Task: estimate the RPBE result for an indium substitutional on tin (In_Sn) (site 2 of 3) in ordered Sn₀.₅Si₀.₅C in P3m1 (1 out of 9) (remark: doubtful: it includes the strain energy of another functional's geometry).
Answer: substitution energy E_sub 1.1 eV

Task: estimate the DFT-PBE result for Cl substituting for C in Hf2ZrCN2 in P3m1 (1 in 4) (remark: doubtful: it includes the strain energy of another functional's geometry).
Answer: substitution energy E_sub 3.0 eV

Task: estimate the DFT (LDA) result for a nitrogen substitutional on oxygen (N_O) in rutile-type IrO₂ (1 out of 16) (remark: doubtful: it includes the strain energy of another functional's geometry).
Answer: substitution energy E_sub 1.5 eV

Q: What does SCAN give for an aluminum substitutional on magnesium (Al_Mg) (site 2 of 3) in Mg₃PAs in Pm (1 out of 18) (remark: doubtful: it includes the strain energy of another functional's geometry)?
A: The substitution energy E_sub is 1.3 eV.

Task: estimate the DFT-PBEsol result for a magnesium substitutional on titanium (Mg_Ti) in TiNbB₂ in Amm2 (1 out of 7) (remark: doubtful: it relaxed to a cell whose proportions differ from the given one's by over 8%).
Answer: substitution energy E_sub 2.7 eV

Task: estimate the SevenNet-0 (machine-learned potential) result for an oxygen substitutional on nitrogen (O_N) (next to 3 Hf and 3 Ti) in HfTi₂N₃ in P3̄m1 (1 out of 12).
Answer: substitution energy E_sub -1.4 eV

Task: estimate the DFT-PBEsol result for an antimony substitutional on germanium (Sb_Ge) in ordered TiSi₀.₇₅Ge₀.₂₅ in Fmmm (1 out of 4).
Answer: substitution energy E_sub 1.0 eV

Q: What does DFT-PBE give for an iodine substitutional on sulfur (I_S) (next to 4 Cd) in Cd₃Hg₂S₃Se₂ in R3m (1 out of 12)?
A: The substitution energy E_sub is 0.6 eV.